Calculated properties

Crystal	Symmetry	Case	Functional	Mean atomic volume [Å^3/atom]
Sr2PdPtSb2	No. 7	-	DFT-PBEsol	26.2
Al3P2As	No. 156	under 3 GPa pressure	DFT (LDA)	20.2